Computed values

cubic vanadium osmium antimonide VOsSb [F-43m] by DFT (r2SCAN) => mass density 10.92 g/cm^3, atomisation energy per atom 5.29 eV/atom
rhombohedral calcium gallium arsenide CaGa2As2 [R-3m] by DFT (r2SCAN) => mass density 4.77 g/cm^3, E_compound − E_competing phases -21 meV per atom, atomisation energy per atom 3.48 eV/atom; vs experiment: CaGa2As2 (trigonal): density = 4.793 g/cm³ (200 K, calculated from X-ray cell)
CaCl [P4/nmm] by DFT (r2SCAN) => E_f -1.85 eV/atom
tetragonal calcium nickel phosphide CaNi2P2 [I4/mmm] by DFT (r2SCAN) => electron-phonon resistivity at 300 K 14.1 μΩ cm
monoclinic Sr2(CO3)F2 [Cm] by hybrid DFT (HSE06) => calculated Eg (direct) 6.82 eV
trigonal nickel platinum indium antimonide NiPtInSb [P3m1] by DFT (r2SCAN) => electron-phonon resistivity at 300 K 8.3 μΩ cm
delafossite AgScO2 [R-3m] by hybrid DFT (HSE06) => calculated Eg (direct) 4.16 eV
cubic zirconium gallium hydride Zr3GaH [Pm-3m] by DFT (PBE) => mass density 6.77 g/cm^3, E_compound − E_competing phases 39 meV per atom, atomisation energy per atom 5.11 eV/atom, DOS at the Fermi level 0.67 per eV per atom
tetragonal ordered Cs0.5Rb0.5N3 [P4/m] by hybrid DFT (HSE06) => calculated Eg (direct) 5.45 eV, calculated band gap including spin-orbit coupling 5.44 eV
ZnSc2O4 [Fd-3m] by DFT (r2SCAN) => mean atomic volume 11.9 Å³ per atom
cubic Mg-Cu-Ga compound MgCu2Ga [Fm-3m] by DFT (PBE) => mass density 6.41 g/cm^3, E_compound − E_competing phases 43 meV per atom, atomisation energy per atom 2.93 eV/atom, DOS at the Fermi level 0.21 per eV per atom
rhombohedral mercury zirconium fluoride HgZrF6 [R-3] by DFT (r2SCAN) => E_f -3.08 eV/atom
trigonal Pb2(BO3)I [P321] by at 0 K, r²SCAN => max. clamped EO coefficient rij 2.68 pm/V, maximum n³r (clamped) 23.4 pm/V, clamped n³r/ε in the optimal direction (ε parallel to the applied field) 2.29 pm/V
LiNbO3-type LiTaO3 by PBE0 => calculated Eg (direct) 6.21 eV, mass density 7.46 g/cm^3; vs experiment: smallest direct gap = 4.9 eV (298 K), density = 7.451 g/cm³ (trigonal, 293 K)
cubic potassium silver bromide K3AgBr4 [Pm-3m] by optB86b-vdW => mass density 3.55 g/cm^3, E_compound − E_competing phases 64 meV per atom
orthorhombic Ba3NbSbAs2O [Pnma] by r²SCAN+rVV10 => mean atomic volume 33.3 Å³ per atom